formula  symmetry  case  functional  remark  E_surf [J m-2]
Ru2IrO6  P-3m1  (10-11) surface, 11.2 Å film  DFT (r2SCAN)  -  0.94
Ag-Sn compound Ag8Sn3  C2/m, No. 12  (100)-oriented surface, 9.1 Å film  optB88-vdW  doubtful: it includes the strain energy of another functional's geometry  0.83